DFT results

We ran rev-vdW-DF2 on cyclo[CCHCHCHCH] adsorbed on Ir(111) precovered with 3.9 N per nm² (cell cross-section 1.03 nm^2) (remark: this method missed its lab check on clean surfaces) and found that its formation energy ΔE_f with respect to gaseous CH4 and H2 is 5.17 eV and its change in adsorbate binding energy from the clean surface (positive = weakened, negative = strengthened) is 0.40 eV. When AlH(CH3)2I adsorbed on Al/Cu-terminated θ-CuAl2 (101) slab is calculated with r2SCAN+rVV10//rev-vdW-DF2 (remark: the same calculation in rev-vdW-DF2 missed its lab check; a bond is so stretched that an adsorbate may be little more than its pieces; some starts fell apart, so it may be short-lived), the formation energy taking Al(s), CH4(g), HI(g) and H2(g) as the reference states is -1.65 eV. We ran RPBE//rev-vdW-DF2 on Rh(100) with adsorbed CH3CH2CH2 (remark: the same calculation in rev-vdW-DF2 missed its lab check) and found that its formation energy ΔE_f with respect to gaseous CH4 and H2 is 2.51 eV. When a gallium vacancy near the interface of SiO2 with the (1-100) surface of GaN (1.5 Å into the GaN from interface 2, at a site bonded to 4 N, Fermi level at the VBM of GaN, against α-Ga) is calculated with HISS (remark: one site in one model; a hybrid's energy for a metal is a doubtful reference; not checked against measurements), the formation energy for a defect charge of 0 is 7.67 eV, the formation energy for a defect charge of -1 is 9.46 eV and the formation energy for a defect charge of -2 is 11.66 eV. We ran rev-vdW-DF2 on CH2CH2I adsorbed on Ru(0001) precovered with 9.8 CO per nm² (1.02 nm² cell) (remark: this method missed its lab check on clean surfaces; an adsorbed state may be short-lived) and found that its formation energy relative to CH4(g), HI(g) and H2(g) is 1.09 eV. We ran r2SCAN+rVV10//rev-vdW-DF2 on SiHI2 adsorbed on Ni/Si-terminated NiSi(111) precovered with 1.9 Me-amd per nm² (1.54 nm² cell, Me-amd: N,N'-dimethylacetamidinate) (remark: the same calculation in rev-vdW-DF2 missed its lab check on clean surfaces; the layer rearranges into a higher form than its reference, and a lower one may exist; the search may have missed a lower arrangement of the layer) and found that its formation energy relative to HI(g), SiH4(g) and H2(g) is -2.74 eV. When the CHOH adsorbate on the Hf/N-terminated HfN(100) facet is calculated with rev-vdW-DF2 (remark: this method missed its lab check), the formation energy relative to CH4(g), H2O(g) and H2(g) is 1.89 eV. When oxygen interstitial close to the amorphous HfO2/amorphous InGaZn4O7 interface (0.3 Å into the amorphous HfO2 from interface 2, bonded to 1 O at charge +2, bonded to 1 Hf + 1 In + 1 Zn at charge -2, Fermi level at the VBM of amorphous InGaZn4O7, against O2 molecules) is calculated with DFT-r2SCAN (remark: one site in one model; includes a wider rearrangement of the stack; its depth differs with its charge; not checked against measurements), the formation energy for a defect charge of +1 is -0.06 eV. We ran RPBE//rev-vdW-DF2 on atomic H on Al(CH3)-precovered (4.9 nm⁻²) Al/Ni-terminated NiAl(110) (cell cross-section 1.64 nm^2) (remark: the same calculation in rev-vdW-DF2 missed its lab check on clean surfaces) and found that its ΔE_f (vs. H2(g)) is -0.01 eV. When oxygen interstitial close to the amorphous Al2O3/amorphous InGaZn4O7 interface (4.4 Å into the amorphous Al2O3 from interface 1, bonded to 3 Al at charge +2, bonded to 4 Al at charge -2, Fermi level at the VBM of amorphous InGaZn4O7, against O2 molecules) is calculated with DFT-HSE06 (remark: one site in one model; not checked against measurements), the formation energy for a defect charge of -1 is 3.17 eV and the formation energy for a defect charge of -2 is 3.99 eV. When interstitial hydrogen near the interface between amorphous Al2O3 and monolayer MoS2 (0.1 Å into the monolayer MoS2 from interface 2, bonded to 1 O at charge +1, bonded to 1 Al at charge -1, Fermi level at the VBM of monolayer MoS2, against H2 molecules) is calculated with HISS (remark: one site in one model; not checked against measurements), the formation energy for a defect charge of -1 is 3.71 eV. When Pt(111) with adsorbed CH3C(C)O is calculated with rev-vdW-DF2 (remark: this method missed its lab check), the formation energy relative to CH4(g), H2O(g) and H2(g) is 3.03 eV. We ran DFT-r2SCAN on Si_Al near the a-Al2O3/a-InGa3Zn2O8 interface (0.3 Å into the amorphous InGa3Zn2O8 from interface 1, at a site bonded to 5 O, Fermi level at the VBM of amorphous InGa3Zn2O8, against Si and fcc Al) (remark: one site in one model; not checked against measurements) and found that its formation energy for a defect charge of +1 is -1.46 eV. We ran DFT-HSE06 on O interstitial in 3:1:1 (In:Ga:Zn) amorphous In-Ga-Zn oxide (at a site where it rests at charge 0 as a peroxide ion, with O bonded to Zn at 2.00 Å, In at 2.19 Å, In at 2.21 Å, and O bonded to In at 2.33 Å, In at 2.42 Å, Zn at 2.50 Å, In at 2.55 Å, Fermi level at the conduction band minimum, against ½O2) (remark: a learned potential made the glass; not checked against measurements, and a related check on crystals missed; one site in one model; includes a lasting rearrangement of the glass) and found that its energy of formation for charge state -2 is -0.39 eV. We ran DFT-r2SCAN on V_O near the interface of orthorhombic HfO2 with its (100) face on amorphous Al2O3 (1.3 Å into the amorphous Al2O3 from interface 1, at a site bonded to 3 Al, Fermi level at the VBM of orthorhombic HfO2, against O2 molecules) (remark: one site in one model; not checked against measurements) and found that its formation energy for a defect charge of +1 is 4.16 eV and its formation energy for a defect charge of 0 is 6.77 eV. When Al(CH3)F adsorbed on Al/Ru-terminated RuAl(110) is calculated with r2SCAN+rVV10//rev-vdW-DF2 (remark: the same calculation in rev-vdW-DF2 missed its lab check; some starts fell apart, so it may be short-lived; the slab's lower magnetic state isn't used), the formation energy taking Al(s), CH4(g), HF(g) and H2(g) as the reference states is -2.52 eV. We ran r2SCAN+rVV10//rev-vdW-DF2 on SiClN(CH3)2 adsorbed on Si-terminated HfSi(210) (axes b < c < a) (remark: the same calculation in rev-vdW-DF2 missed its lab check) and found that its E_form relative to CH4, NH3, SiH4, HCl and H2 gases is -0.65 eV. When O interstitial in amorphous Ga-Zn-O (Ga:Zn = 5:1) (at a site where it rests at charge 0 as a peroxide ion, with O bonded to Ga at 1.89 Å, and O bonded to Ga at 1.93 Å, Ga at 1.96 Å, Fermi level at the conduction band minimum, against ½O2) is calculated with DD-PBE0 (remark: a learned potential made the glass; not checked against measurements, and a related check on crystals missed; a single hole may be bound too weakly; one site in one model; a lower form of another sort isn't counted), the energy of formation for charge state -1 is -0.40 eV. We ran optB88-vdW//rev-vdW-DF2 on NiCl adsorbate on delta-Ni2Si(100) indexed with b < a < c, Ni termination, precovered with H at 11.5 nm⁻² (cell cross-section 1.05 nm^2) (remark: the same calculation in rev-vdW-DF2 missed its lab check on clean surfaces) and found that its formation energy referenced to solid Ni and gas-phase HCl and H2 is -1.08 eV and its change in adsorbate binding energy from the clean surface (positive = weakened, negative = strengthened) is 0.25 eV. We ran DFT-HSE06 on oxygen interstitial close to the amorphous HfO2/amorphous In2O3 interface (a-In2O3, 5.0 Å from interface 2, neighbours 2 In + 1 O at q = +2, 3 In at q = -2, E_F = VBM of a-In2O3, μ from the O2 molecule) (remark: one site in one model; the defect moves or rebonds away from this site; its depth differs with its charge; not checked against measurements) and found that its formation energy for a defect charge of +1 is -0.37 eV. When hydrogen interstitial close to the amorphous Al2O3/amorphous SiO2 interface (d = 0.7 Å from interface 1 into a-SiO2, bonding: 1 O (q = +1), 2 Al (q = -1), E_F = VBM of a-Al2O3, reference: molecular H2) is calculated with DFT-HSE06 (remark: one site in one model; not checked against measurements), the formation energy for a defect charge of +1 is -3.00 eV and the formation energy for a defect charge of 0 is 2.32 eV. When aluminum on the silicon site near the interface of SiO2 on polar-face Al0.25Ga0.75N (1.3 Å into the amorphous SiO2 from interface 2, the N face, (000-1), of Al0.25Ga0.75N against SiO2, at a site bonded to 1 N + 3 O, Fermi level at the VBM of Al0.25Ga0.75N, against fcc Al and Si) is calculated with DFT-r2SCAN (remark: one site in one model; not checked against measurements), the formation energy for a defect charge of 0 is 1.29 eV and the formation energy for a defect charge of -1 is 1.65 eV. We ran r2SCAN+rVV10//rev-vdW-DF2 on adsorbed CHCHC on the Al/Cu-terminated (001) facet of the η2 phase of CuAl (lattice parameters a > c > b) (remark: the same calculation in rev-vdW-DF2 missed its lab check) and found that its formation energy ΔE_f with respect to gaseous CH4 and H2 is 5.00 eV. We ran r2SCAN+rVV10//rev-vdW-DF2 on CH3O adsorbed on Mo(110) precovered with 2.3 acac per nm² (1.75 nm² cell, acac: acetylacetonate) (remark: the same calculation in rev-vdW-DF2 missed its lab check on clean surfaces; the layer has a lower arrangement that the search missed) and found that its formation energy relative to CH4(g), H2O(g) and H2(g) is -0.47 eV. We ran DFT-r2SCAN on a Ge vacancy near the SiO2/strained Si0.75Ge0.25(110) interface (in-plane lattice parameter of Si) (4.6 Å into the Si0.75Ge0.25 from interface 2, at a site bonded to 4 Si, Fermi level at the VBM of Si0.75Ge0.25, against Ge) (remark: one site in one model; a nearby site is lower; a lower state of another sort isn't counted; includes a wider rearrangement of the stack; the carrier is trapped on other atoms nearby; its rebonding leaves an atom further out short of a bond; not checked against measurements) and found that its formation energy for a defect charge of -1 is 5.18 eV. When a vacant O site near the interface of the Hf0.5Zr0.5O2/SiO2 stack on the (001) face of Si (2.7 Å into the amorphous SiO2 from interface 2, the first interface of SiO2 with Hf0.5Zr0.5O2, at a site bonded to 2 Si, Fermi level at the VBM of Si, against O2 molecules) is calculated with HISS (remark: one site in one model; not checked against measurements), the formation energy for a defect charge of 0 is 5.75 eV. When SiI2N(CH3)2 adsorbed on Si/Ti-terminated C54-TiSi2(131) (axes a < b < c) is calculated with rev-vdW-DF2 (remark: this method missed its lab check; an adsorbate has partly split; some starts fell apart, so it may be short-lived), the E_form relative to CH4, NH3, SiH4, HI and H2 gases is -2.69 eV. When interstitial O near the interface of amorphous SiO2 on amorphous InGaZnO4 (model 2) (1.9 Å into a-SiO2 from interface 2, q = +1: 1 O neighbors, q = -2: 1 In + 1 Si neighbors, E_F = E_VBM(a-InGaZnO4), O2 molecule reference) is calculated with HISS (remark: one site in one model; not checked against measurements), the formation energy for a defect charge of +1 is -0.44 eV and the formation energy for a defect charge of 0 is 1.56 eV. When O interstitial in 2:1:1 (In:Ga:Zn) amorphous In-Ga-Zn oxide (site whose relaxed geometry at charge 0 is a peroxide anion, neighbors In at 2.12 and 2.22 Å for one O, Zn at 2.01 Å and In at 2.16 Å for its partner, E_F at the bottom of the conduction band, ½O2 as reference) is calculated with HISS (remark: a learned potential made the glass; not checked against measurements, and a related check on crystals missed; a single hole may be bound too weakly; one site in one model), the energy of formation for charge state -1 is 0.06 eV. When an interstitial O2 molecule in amorphous In-Zn oxide (In:Zn = 1:1) (mean over sites beside voids, Fermi level at the conduction band minimum, against O2 gas) is calculated with HSE06 (relaxed in HSE06) (remark: a learned potential made the glass; not checked against measurements, and a related check on crystals missed; without dispersion), the energy of formation for charge state 0 is 1.42 eV. When SiBr on a ScSi(010) surface terminated by both Sc and Si atoms (indexed with c < a < b) is calculated with optB88-vdW//rev-vdW-DF2 (remark: the same calculation in rev-vdW-DF2 missed its lab check; an adsorbate has partly split; some starts fell apart, so it may be short-lived), the formation energy relative to SiH4(g), HBr(g) and H2(g) is -2.28 eV. When CH2CHCH2* on Al-terminated Ni2Al3(10-11) is calculated with RPBE//rev-vdW-DF2 (remark: the same calculation in rev-vdW-DF2 missed its lab check), the formation energy ΔE_f with respect to gaseous CH4 and H2 is 2.49 eV.